Calculations on CCHO adsorbed on the Ru(10-15) surface with r2SCAN+rVV10//rev-vdW-DF2 (remark: the same calculation in rev-vdW-DF2 missed its lab check) yield a formation energy referenced to gas-phase CH4, H2O and H2 of 1.48 eV.

With DD-PBE0, we obtain for a single F-for-O substitution in an amorphous InGaZnO4 model obtained by cooling at 270 K ps⁻¹ (at an O site with original Zn–O bonds of 1.87 and 1.98 Å and In–O bonds of 2.08 and 2.22 Å, EF at the CBM, referenced to ½F2 and ½O2) (remark: a learned potential made the glass; not checked against measurements; one site in one model; includes a lasting rearrangement of the glass) an energy of formation for charge state -1 of 0.46 eV.

Calculations on MoF2 on Mo(110) with 10.7 preadsorbed C atoms per nm² (A = 1.12 nm²) with rev-vdW-DF2 (remark: this method missed its lab check on clean surfaces; the surface itself rearranges; the layer rearranges into a higher form than its reference, and a lower one may exist; the layer has a lower arrangement that the search missed; may include a further rebuilding of the surface) yield a formation energy referenced to solid Mo and gas-phase HF and H2 of -4.22 eV and an adsorption energy penalty vs. the clean surface (positive = weaker binding) of -2.29 eV.

With optB88-vdW//rev-vdW-DF2, we obtain for atomic Al adsorbed on Ir(111) precovered with 11.6 Al per nm² (1.03 nm² cell) (remark: the same calculation in rev-vdW-DF2 missed its lab check on clean surfaces; the surface itself rearranges; the layer rearranges into a higher form than its reference, and a lower one may exist; the search may have missed a lower arrangement of the layer) a formation energy with solid elemental Al as reference of -0.32 eV and an adsorption energy penalty vs. the clean surface (positive = weaker binding) of 0.98 eV.

Calculations on cyclo[CH(O)CHCHCHCH] adsorbed on Rh(111) precovered with 9.9 O per nm² (A = 1.01 nm²) with rev-vdW-DF2 (remark: this method missed its lab check on clean surfaces; the layer rearranges into a higher form than its reference, and a lower one may exist; the search may have missed a lower arrangement of the layer) yield a formation energy referenced to gas-phase H2O, CH4 and H2 of 6.78 eV and an adsorption energy penalty vs. the clean surface (positive = weaker binding) of 1.98 eV.